Calculated properties

| Compound | System | Theory | Remark | Result |
|---|---|---|---|---|
| amorphous In-Zn oxide (In:Zn = 1:2) | O atom (bonded to 1 In and 3 Zn; 3.92 Å from the defect) at an O vacancy (charge +2; the missing O was bonded to 2 In and 2 Zn; nearest metals Zn at 2.2 Å, Zn at 2.7 Å, In at 2.8 Å, In at 3.0 Å and Zn at 3.1 Å) | LAK on r2SCAN geometries | such values missed their lab check; a learned potential made the glass | C_Q (e²qQ/h) of ¹⁷O -2.50 MHz |
| gaseous WH4 | name: tungsten tetrahydride | G0W0@ωB97X-D3(BJ)//ωB97X-D3(BJ) | not checked against measurements | ionization energy of occupied level 1, counted from the highest, degenerate levels grouped 8.9 eV; ionization energy of occupied level 2, counted from the highest, degenerate levels grouped 11.7 eV; ionization energy of occupied level 3, counted from the highest, degenerate levels grouped 12.0 eV; ionization energy of occupied level 4, counted from the highest, degenerate levels grouped 12.9 eV; ionization energy of occupied level 5, counted from the highest, degenerate levels grouped 13.3 eV |